According to HSE06, CaGeTe2 (P4/mmm, no. 123) has a cell volume per atom of 30 Å3/atom.
At the PBEsol level, Ag2AuCa2Ni7 (Pm, no. 6) shows a ΔHf of -0.1 eV atom⁻¹.
At the HSE06 level, Br4GePb (C2, no. 5) (remark: doubtful: it includes the strain energy of another functional's geometry) shows a ΔHf of -0.8 eV atom⁻¹.
At the r²SCAN+D3(BJ) level, Mo2NbS8Sn (Amm2, no. 38) (-2.4% uniaxial strain along [001], other dimensions held) shows a mean density of states in a window of roughly ±0.4 eV centred on EF of 0.361 states/eV per atom, a strain-induced change in total energy of 5.146 meV/atom and an axial stress under uniaxial loading (tensile positive) of -3.650 GPa.
According to rev-vdW-DF2, BrNSn (R-3m, no. 166) (remark: doubtful: the cell is unstable against strain in DFT) has an elastic stiffness constant C11 of 92.31 GPa, an elastic stiffness constant C12 of 91.93 GPa, an elastic stiffness constant C13 of 16.13 GPa, an elastic stiffness constant C33 of 49.00 GPa and an elastic stiffness constant C44 of 5.22 GPa.
At the r²SCAN+rVV10 level, Mo3Te8W (Imm2, no. 44) (+1.5% biaxial strain in the (010) plane) shows a cell volume per atom of 26 Å3/atom.
At the rev-vdW-DF2 level, MoReS4 (P-3m1, no. 164) shows a mean density of states in a window of roughly ±0.4 eV centred on EF of 0.562 states/eV per atom.
According to LDA, AlPd2Pt (P4/mmm, no. 123) (on the lattice of PtPd2In) has a mean density of states in a window of roughly ±0.2 eV centred on EF of 0.828 states/eV per atom and a ⟨vF⟩ of 3.469 10⁵ m/s.
At the PET-OMat-S (machine-learned potential) level, Fe3NiPd2 (Imma, no. 74) (remark: without LO-TO splitting) shows a highest phonon wavenumber at q = 0 (without LO–TO splitting) of 250 cm-1.
According to LAK, GaN2Sc (Cm, no. 8) has a ΔHf of -1.1 eV atom⁻¹.
According to DD-PBE0, HT-CuCN (R3m) (on the lattice of AgCN) has a calculated minimum vertical band gap of 5.172 eV.
At the r2SCAN level, anosovite-type tantalum(V) nitride (-1.5% uniaxial strain along [100]) shows an effective mass of electrons of 0.45 m0.
According to LDA, C2N4O4Se3 (C2/c, no. 15) (remark: doubtful: it includes the strain energy of another functional's geometry) has a ΔHf of 0.1 eV atom⁻¹.
At the MACE-MPA-0 (machine-learned potential) level, BaCdO2 (P4/mmm, no. 123) (remark: without LO-TO splitting) shows a highest phonon wavenumber at q = 0 (without LO–TO splitting) of 358 cm-1.
At the TASK level, Ca2SeF2 (P-3m1) (remark: doubtful) shows a hole conductivity effective mass (directional harmonic mean) of 0.966 m0.
According to r2SCAN, Pd3Co4Ru (Cm) (remark: doubtful) has a ΔHf of 0.1 eV atom⁻¹.